DFT results

the gas-phase dissociation Pt(CO)4⁻ (in loosely held pieces) → Pt(CO)3⁻ + CO by ωB97M-V//ωB97X-D3(BJ) (remark: not checked against measurements) -> ΔE_diss(0 K) 0.09 eV
gas-phase reaction OsH2⁻ → OsH⁻ + H by ωB97M-V//ωB97X-D3(BJ) (remark: not checked against measurements; a ground state's spin is unsure) -> ΔE_diss(0 K) 3.41 eV